According to MACE-MPA-0 (machine-learned potential), PbReF6 (space group R-3) (remark: without LO-TO splitting) has a highest-frequency Γ mode without LO–TO splitting of 578 cm^-1. According to MACE-MPA-0 (machine-learned potential), orthorhombic Rb2CuBr3Cl (space group Amm2, No. 38) (remark: not the ground state; without LO-TO splitting) has a highest-frequency Γ mode without LO–TO splitting of 255 cm^-1. At the PET-OMAD-S (machine-learned potential) level, CaMgPH (space group P4/nmm) (remark: without LO-TO splitting) shows a highest-frequency Γ mode without LO–TO splitting of 930 cm^-1. At the GFN1-xTB (tight binding) level, trigonal SnMo3S2Se6 (space group P3m1, No. 156) (remark: doubtful: it relaxed to a cell whose proportions differ from the given one's by over 8%; without LO-TO splitting) shows a highest-frequency Γ mode without LO–TO splitting of 348 cm^-1. At the PET-MAD-S 1.6+D3(BJ) (machine-learned potential) level, tetragonal Sr2PtSe (space group P4/mmm, No. 123) (remark: without LO-TO splitting) shows a highest-frequency Γ mode without LO–TO splitting of 161 cm^-1. At the PET-OMat-S (machine-learned potential) level, CuV2O4 (space group Fd-3m) (remark: not the ground state; without LO-TO splitting) shows a highest-frequency Γ mode without LO–TO splitting of 573 cm^-1. At the HSE level, cubic ScZrRuIr (space group F-43m, No. 216) (remark: without LO-TO splitting) shows a highest-frequency Γ mode without LO–TO splitting of 270 cm^-1. According to EAM (force field), Mo3Ni2 (space group C2/m) (remark: without LO-TO splitting) has a highest-frequency Γ mode without LO–TO splitting of 268 cm^-1. According to MACE-MPA-0 (machine-learned potential), tetragonal Pb4SnTe5 (space group I4/mmm, No. 139) (remark: without LO-TO splitting) has a highest-frequency Γ mode without LO–TO splitting of 130 cm^-1. At the r²SCAN level, rhombohedral Lu2IrNi3 (space group R-3m, No. 166) (remark: without LO-TO splitting) shows a highest-frequency Γ mode without LO–TO splitting of 284 cm^-1. According to GGA-PBEsol, tetragonal ordered Ge0.5Si0.5C (space group P-4m2, No. 115) (pressure: 8 GPa) (remark: without LO-TO splitting) has a highest-frequency Γ mode without LO–TO splitting of 813 cm^-1. At the r²SCAN level, K3LuTa2O8 (space group P-3m1) (on the lattice of K3LuV2O8) (remark: without LO-TO splitting) shows a highest-frequency Γ mode without LO–TO splitting of 953 cm^-1.